First-principles data

- monoclinic CsYMo2O8 in #13: DFT-r2SCAN elastic stiffness C44 19.1 GPa, elastic stiffness C55 8.7 GPa, elastic stiffness C66 12.2 GPa, elastic stiffness C15 5.4 GPa, elastic stiffness C25 2.1 GPa, elastic stiffness C35 -2.9 GPa
- trigonal AgNiCrF6 in #163: r2SCAN+U elastic stiffness C11 114 GPa, elastic stiffness C12 65.0 GPa, elastic stiffness C13 44.4 GPa, elastic stiffness C33 54.5 GPa, elastic stiffness C44 16.1 GPa, elastic stiffness C15 5.2 GPa
- LiBaBi in P63/mmc: DFT-HSE06 theoretical minimum direct energy gap 1.15 eV, theoretical Eg (with SOC) 0.48 eV, theoretical direct band gap with SOC 0.55 eV
- orthorhombic CoNi2Cu in #47: DFT-r2SCAN n(Co 3d) per atom summed over filled states 7.7, EF-referenced center of mass of the occupied Co 3d partial DOS -3.07 eV, n(Ni 3d) per atom summed over filled states 8.8, EF-referenced center of mass of the occupied Ni 3d partial DOS -2.17 eV, n(Cu 3d) per atom summed over filled states 9.7, EF-referenced center of mass of the occupied Cu 3d partial DOS -3.18 eV
- monoclinic La3Cu2Au4 in #12: DFT-r2SCAN Cu-site Vzz 7.21 ×10²¹ V/m², asymmetry parameter η of the Cu EFG tensor 0.00, magnitude of CQ(Cu) 38.3 MHz, highest pure quadrupole resonance frequency of copper 19.2 MHz
- cubic cesium magnesium hexacyanoferrate(II) in #225: DFT-HSE06 theoretical energy gap 5.8 eV
- hexagonal Gd3Ag3GeSi2 in #189: DFT-r2SCAN dNN(Ag–Si) 2.69 Å, dNN(Ag–Ge) 2.80 Å, dNN(Gd–Ge) 2.96 Å
- hexagonal NaClF2 in #194: DFT-r2SCAN n(Cl 3p) per atom summed over filled states 4.6, VBM-referenced center of mass of the occupied Cl 3p partial DOS -1.80 eV, n(F 2p) per atom summed over filled states 5.5, VBM-referenced center of mass of the occupied F 2p partial DOS -3.56 eV